- MgBeC (space group No. 129): r2SCAN meta-GGA shear modulus 119 GPa, Young's modulus 279 GPa